{"formula": "CH3NCCH on the Sc/Si-terminated ScSi(010) surface (c < a < b setting)", "xc": "RPBE//rev-vdW-DF2", "remark": "the same calculation in rev-vdW-DF2 missed its lab check", "ΔE_f (vs. CH4(g), NH3(g), H2(g)) [eV]": 3.87}
{"formula": "CH3CH2CH adsorbed on Ru(10-15)", "xc": "RPBE//rev-vdW-DF2", "remark": "the same calculation in rev-vdW-DF2 missed its lab check", "E_form using CH4 gas and H2 gas as references [eV]": 2.42}
{"formula": "atomic H adsorbed on Ir(111) precovered with 7.8 CH per nm²", "case": "1.03 nm² cell", "xc": "rev-vdW-DF2", "remark": "this method missed its lab check on clean surfaces", "ΔE_form, H2(g) reference [eV]": -0.34, "shift in adsorption energy vs. the clean surface (positive if weaker) [eV]": 0.16}
{"formula": "F_i in a melt-quenched a-InGaZnO4 model, dT/dt = -3 K/ps during the quench", "case": "fluoride site at q = -1, bond lengths F–Ga 2.07 Å and F–In 2.12 Å, E_F at the CBM, referenced to ½F2", "xc": "DFT-r2SCAN", "remark": "a learned potential made the glass; not checked against measurements; one site in one model", "formation energy of the defect in the -1 charge state [eV]": -3.13}
{"formula": "chain-C6 adsorbed on Si-terminated Mo3Si(110)", "case": "chain-C6: a chain of bare carbon atoms", "xc": "rev-vdW-DF2", "remark": "this method missed its lab check", "E_form using CH4 gas and H2 gas as references [eV]": 10.22}
{"formula": "atomic Al adsorbed on Al-terminated θ-CuAl2(001) precovered with 10.9 O per nm²", "case": "1.46 nm² cell", "xc": "rev-vdW-DF2", "remark": "this method missed its lab check on clean surfaces; the surface itself rearranges; the layer has a lower arrangement that the search missed; may include a further rebuilding of the surface", "formation energy against Al(s) [eV]": -0.78, "shift in adsorption energy vs. the clean surface (positive if weaker) [eV]": -0.85}
{"formula": "CH2CCCHCHC on Rh(211)", "xc": "rev-vdW-DF2", "remark": "this method missed its lab check", "E_form using CH4 gas and H2 gas as references [eV]": 5.35}
{"formula": "V_Ge center in the near-interface region of SiO2-on-Si0.75Ge0.25(001) with Si0.75Ge0.25 strained in plane to Si", "case": "0.5 Å into the Si0.75Ge0.25 from interface 1, at a site bonded to 1 Ge + 3 Si, Fermi level at the VBM of Si0.75Ge0.25, against Ge", "xc": "DFT-r2SCAN", "remark": "one site in one model; includes a wider rearrangement of the stack; a lower state of another sort isn't counted; not checked against measurements", "formation energy, charge state -2 [eV]": 3.16}
{"formula": "one added water molecule (whole or as two hydroxyls) in amorphous In-Ga oxide (In:Ga = 3:1)", "case": "at a site beside a void where it rests at charge 0 as two hydroxyls, with O bonded to Ga at 1.94 Å, In at 2.18 Å, and O bonded to In at 2.21 Å, In at 2.23 Å, Fermi level at the conduction band minimum, against water vapour", "xc": "HSE06 (relaxed in HSE06)", "remark": "a learned potential made the glass; not checked against measurements, and a related check on crystals missed; without dispersion; one site in one model", "formation energy of the defect in the 0 charge state [eV]": -1.03}
{"formula": "interstitial Cl in amorphous In-Ga-Zn oxide (In:Ga:Zn = 1:2:1)", "case": "at a site where it rests at charge -1 as a chloride ion, with Cl bonded to Zn at 2.27 Å, Zn at 2.67 Å, Fermi level at the conduction band minimum, against ½Cl2", "xc": "DD-PBE0", "remark": "a learned potential made the glass; not checked against measurements; one site in one model", "formation energy of the defect in the -1 charge state [eV]": -1.08}
{"formula": "O vacancy near where Al2O3 meets the (0001) face of 4H-SiC", "case": "0.5 Å into the amorphous Al2O3 from interface 2, the C face, (000-1), of 4H-SiC against Al2O3, at a site bonded to 1 Al + 1 C, Fermi level at the VBM of 4H-SiC, against O2 molecules", "xc": "HISS", "remark": "one site in one model; includes a wider rearrangement of the stack; the carrier is trapped on other atoms nearby; not converged with the cell's size; not checked against measurements", "formation energy, charge state -1 [eV]": 5.12}
{"formula": "surface-bound CH2NH2 on (10-11)-oriented hexagonal MoSi2 with silicon termination", "xc": "rev-vdW-DF2", "remark": "this method missed its lab check; the surface itself rearranges", "ΔE_f (vs. CH4(g), NH3(g), H2(g)) [eV]": 0.27}
{"formula": "CH2CH adsorbate on the Co/Si-terminated CoSi2(110) facet", "xc": "r2SCAN+rVV10//rev-vdW-DF2", "remark": "the same calculation in rev-vdW-DF2 missed its lab check", "E_form using CH4 gas and H2 gas as references [eV]": 1.59}
{"formula": "CH3C(O)CHCHCHCHCH on Mo(110)", "xc": "optB88-vdW//rev-vdW-DF2", "remark": "the same calculation in rev-vdW-DF2 missed its lab check", "ΔE_f (vs. CH4(g), H2O(g), H2(g)) [eV]": 3.91}
{"formula": "interstitial fluorine in amorphous indium gallium zinc oxide (In:Ga:Zn = 2:1:2)", "case": "site where it relaxes to a fluoride ion in charge state -1, d(F–In) = 2.12, 2.48 Å, d(F–Zn) = 2.39 Å, E_F = E_CBM, μ_F = ½E(F2)", "xc": "HSE06 (relaxed in HSE06)", "remark": "a learned potential made the glass; not checked against measurements; one site in one model", "formation energy of the defect in the -1 charge state [eV]": -3.32}
{"formula": "N-doped amorphous In-Zn-O (one N_O, In:Zn = 1:1)", "case": "E_F = E_CBM, chemical potentials from ½N2 and ½O2, O site with Zn–O bonds of 1.95 and 2.08 Å and In–O bonds of 2.07 and 2.14 Å before substitution", "xc": "HISS", "remark": "a learned potential made the glass; not checked against measurements, and a related check on crystals missed; a single hole may be bound too weakly; one site in one model", "formation energy of the defect in the 0 charge state [eV]": 5.10}
{"formula": "Al(CH3O)I on Al-terminated Al3Ta(110)", "xc": "r2SCAN+rVV10//rev-vdW-DF2", "remark": "the same calculation in rev-vdW-DF2 missed its lab check", "formation energy E_f with respect to solid aluminum and gaseous CH4, H2O, HI and H2 [eV]": -2.33}
{"formula": "SiHCl on Cu(111)", "xc": "r2SCAN+rVV10//rev-vdW-DF2", "remark": "the same calculation in rev-vdW-DF2 missed its lab check", "ΔE_f (vs. SiH4(g), HCl(g), H2(g)) [eV]": -1.28}
{"formula": "F-doped amorphous In-Zn-O (one F_O, In:Zn = 5:1)", "case": "O site with O–In bonds of 2.04, 2.06 and 2.08 Å before defect formation, ε_F at the CBM, μ = ½E(F2) and ½E(O2)", "xc": "DFT-r2SCAN", "remark": "a learned potential made the glass; not checked against measurements; one site in one model; the ion has left its site, so it's more like an interstitial near a neutral vacancy; in a larger cell the conduction band may take its electrons", "formation energy of the defect in the -1 charge state [eV]": -0.03}
{"formula": "F-doped amorphous In-Zn-O (one F_O, In:Zn = 1:3)", "case": "n-type limit (E_F at the CBM), ½F2 and ½O2 reservoirs, O site with pre-defect bonds Zn–O 1.95, 1.99, 2.04 Å and In–O 2.08 Å", "xc": "HISS", "remark": "a learned potential made the glass; not checked against measurements; one site in one model; may include the glass's own relaxation; the ion has left its site, so it's more like an interstitial near a neutral vacancy", "formation energy of the defect in the -1 charge state [eV]": 0.23}
{"formula": "a Si vacancy near the interface of HfO2 on Si(001)", "case": "0.3 Å into the Si from interface 1, the upper (001) face of Si against HfO2, at a site bonded to 2 O + 2 Si, Fermi level at the VBM of Si, against Si", "xc": "HISS", "remark": "one site in one model; includes a wider rearrangement of the stack; not converged with the cell's size; not checked against measurements", "formation energy, charge state -1 [eV]": 4.71, "formation energy, charge state -2 [eV]": 5.91}
{"formula": "Ti(N(CH3)2)Cl adsorbed on Al-terminated γ-TiAl(110)", "xc": "RPBE//rev-vdW-DF2", "remark": "the same calculation in rev-vdW-DF2 missed its lab check; may include the slab's own magnetism", "formation energy E_f with respect to solid titanium and gaseous CH4, NH3, HCl and H2 [eV]": -0.23}
{"formula": "N on O's site in amorphous In-Ga-Zn oxide (In:Ga:Zn = 1:1:2)", "case": "at an O site originally bonded to Zn at 1.97 Å, Zn at 2.07 Å, In at 2.13 Å, In at 2.29 Å, Fermi level at the conduction band minimum, against ½N2 and ½O2", "xc": "DD-PBE0", "remark": "a learned potential made the glass; not checked against measurements, and a related check on crystals missed; a single hole may be bound too weakly; one site in one model", "formation energy of the defect in the 0 charge state [eV]": 4.89}
{"formula": "interstitial H near the interface of Hf0.5Zr0.5O2/SiO2 on Si(001)", "case": "1.5 Å into the amorphous Hf0.5Zr0.5O2 from interface 3, the second interface of SiO2 with Hf0.5Zr0.5O2, bonded to 1 O at charge +1, bonded to 1 Hf at charge -1, Fermi level at the VBM of Si, against H2 molecules", "xc": "DFT-HSE06", "remark": "one site in one model; not checked against measurements", "formation energy, charge state +1 [eV]": 0.31, "formation energy, charge state 0 [eV]": 2.57, "formation energy, charge state -1 [eV]": 1.96}
{"formula": "CH3NCH adsorbate on the Al/Ni-terminated NiAl(110) facet", "xc": "RPBE//rev-vdW-DF2", "remark": "the same calculation in rev-vdW-DF2 missed its lab check", "ΔE_f (vs. CH4(g), NH3(g), H2(g)) [eV]": 3.28}
{"formula": "cyclo[C(CCH2)CCHCHCH] adsorbed on Ni/Si-terminated NiSi(111)", "xc": "rev-vdW-DF2", "remark": "this method missed its lab check", "E_form using CH4 gas and H2 gas as references [eV]": 7.45}
{"formula": "Al(acac)(CH3)(ads) on Ni(111)", "case": "acac: acetylacetonate", "xc": "rev-vdW-DF2", "remark": "this method missed its lab check", "formation energy w.r.t. Al(s) + CH4(g) + H2O(g) + H2(g) [eV]": 2.36}
{"formula": "interstitial N2 molecule in 1:3:2 amorphous In-Ga-Zn oxide (ratio In:Ga:Zn)", "case": "site next to a void, relaxing at q = 0 to an N2 molecule with no N–metal bonds, Fermi level at the CBM, referenced to gas-phase N2", "xc": "HISS", "remark": "a learned potential made the glass; not checked against measurements; without dispersion; one site in one model", "formation energy of the defect in the 0 charge state [eV]": 0.79}
{"formula": "CH3O on Al-terminated Al3Ti(110)", "xc": "rev-vdW-DF2", "remark": "this method missed its lab check", "ΔE_f (vs. CH4(g), H2O(g), H2(g)) [eV]": -0.27}
{"formula": "Hf(HI)N adsorbed on Hf/N-terminated HfN(100)", "xc": "r2SCAN+rVV10//rev-vdW-DF2", "remark": "the same calculation in rev-vdW-DF2 missed its lab check; the program warned about an electronic state; some starts fell apart, so it may be short-lived", "formation energy w.r.t. Hf(s) + HI(g) + NH3(g) + H2(g) [eV]": -0.46}
{"formula": "interstitial H near the interface of amorphous HfO2 on amorphous Al2O3", "case": "1.9 Å into the amorphous Al2O3 from interface 2, bonded to 1 O at charge +1, bonded to 2 Hf at charge -1, Fermi level at the VBM of amorphous HfO2, against H2 molecules", "xc": "HISS", "remark": "one site in one model; the H stays a proton, with its electrons on the stack's own atoms; not checked against measurements", "formation energy, charge state 0 [eV]": 1.81}